- Ba1 N6 Pa1 W2 (P4/mmm): r2SCAN+rVV10 surface energy for the energetically favored orientation and termination 0.64 J m⁻², work function of the most stable termination of the lowest-energy surface 1.21 eV
- Ge4 In3 O14 Tl1 (R-3m): DFT (r2SCAN) computed Eg 1.5 eV
- Al4 Be1 Cu1 Li3 Mg1 S8 Se2 (P1): DFT (r2SCAN) computed Eg 3.2 eV
- In2 Se5 (P212121): r2SCAN+rVV10 ΔHf -0.5 eV atom⁻¹
- Ru2GaGe (Fm-3m): DFT (r2SCAN) rigidity modulus 85 GPa, elastic modulus 228 GPa
- CoW31N48 (Cm): DFT (r2SCAN) ΔHf -0.5 eV atom⁻¹
- F7 Hg1 Sb1 Te1 (P-1): hybrid DFT (HSE06) computed minimum direct energy gap 2.76 eV, computed fundamental gap including spin–orbit effects 1.93 eV
- Ir15 La16 O48 Tb1 (P1): r2SCANh ΔHf -2.3 eV atom⁻¹
- Be1 Dy1 Ru1 Si1 (P21/m): DFT (r2SCAN) atomic volume 16 Å³/atom
- CaB5O7F3 (Cmc21): DD-r2SCANH DD-r²SCANH Eg(min. direct) − Eg(fundamental) 0.00 eV
- Co2 Fe1 Mn1 S4 (I-4): DFT (r2SCAN) rigidity modulus 26 GPa, elastic modulus 68 GPa
- Ca1 Na1 Sb1 (P-62m): r2SCAN+rVV10 atomic volume 29 Å³/atom